At the rev-vdW-DF2 level, Ba3SnI8 (space group No. 156) shows a volume of 48.1 Å³ per atom.

According to PBEsol, RePtS2Te2 (space group No. 44) (-1% isotropic strain within the (100) plane) has a volume of 22.7 Å³ per atom.